DFT results

Within LAK, intermetallic GdRhIn₅ in No. 123 is found to have a DOS within ~0.2 eV of E_F of 0.268 states/eV per atom, a spin polarization around the Fermi energy of -3.46 % and a maximum local spin moment of 6.788 μ_B.
Within SevenNet-l3i5 (machine-learned potential), V₄TiCN₄ in No. 156 is found to have a volume per atom of 8.9 Å³ per atom.
Within DFT-PBE, the manganese iron ruthenium arsenide Mn₃Fe₂RuAs₃ in No. 38 (-0.8% uniaxial strain parallel to [100]) is found to have a DOS within ~0.2 eV of E_F of 0.441 states/eV per atom, a spin polarization around the Fermi energy of -42.93 %, a maximum local spin moment of 3.157 μ_B, an energy relative to the unstrained structure of 0.197 meV/atom and a uniaxial tensile stress (negative in compression) of -0.580 GPa.
Within MACE-MPA-0 (machine-learned potential), intermetallic Ag₃Cu₂NiSn₂ in No. 25 (under biaxial strain of -1.5% in the (001) plane) is found to have an energy relative to the unstrained structure of 2.237 meV/atom and an average in-plane stress (tensile positive) of -1.400 GPa.
Within r2SCAN+rVV10, AgSbOTe in P3m1 (at 6 GPa) (remark: doubtful) is found to have a DOS within ~0.4 eV of E_F of 0.377 states/eV per atom.
Within DFT-PBE, intermetallic AuCuSn₂ in No. 156 (under biaxial strain of -1.2% in the (0001) plane) is found to have a volume per atom of 21.1 Å³ per atom.
Within DFT-PBEsol, intermetallic TiAu₂ in No. 139 (fixed ScAu₂ cell) is found to have a net magnetization of 0.12 μB/atom.
LaYSc2O6 in Cm was studied in DFT (LDA), where its volume per atom equals 12.7 Å³ per atom.
Within PET-OMat-S+D3(BJ) (machine-learned potential), Hf3ZrO8 in Pmm2 (-1.5% biaxial strain in the (010) plane) is found to have a volume per atom of 10.9 Å³ per atom.
the silver lithium sulfide Ag₃LiS₂ in No. 72 was studied in DFT-PBEsol, where its volume per atom equals 20.7 Å³ per atom.
the chromium sulfide CrS₂ in No. 227 (FM spin arrangement) was studied in DFT (LDA), where its DOS within ~0.4 eV of E_F equals 0.675 states/eV per atom, its spin polarization around the Fermi energy equals 77.27 % and its maximum local spin moment equals 2.441 μ_B.
ordered ZnS₀.₇₅Se₀.₂₅ in No. 156 ((0001) biaxial strain, ε_∥ = +2%, ε_⊥ = 0) was studied in PBE0@PBE, where its calculated lowest direct bandgap equals 3.093 eV.
ZrCrN2 in P4/mmm was studied in DFT-PBEsol, where its volume per atom equals 10.5 Å³ per atom.
the lead tin titanium oxide Pb₂SnTiO₆ in No. 160 (-1.6% uniaxial strain parallel to [0001]) was studied in DFT-PBE, where its directional harmonic mean hole mass ⟨1/m_h*⟩⁻¹ equals 0.802 m0, its energy relative to the unstrained structure equals 2.037 meV/atom and its uniaxial tensile stress (negative in compression) equals -2.830 GPa.
Within revTPSS, intermetallic NbRh₂ in No. 181 (at 4.5 GPa) is found to have a DOS within ~0.2 eV of E_F of 0.905 states/eV per atom.
An ultrathin sheet of gallium selenide GaSe was studied in r2SCAN+D3(BJ), where its calculated energy gap equals 2.60 eV.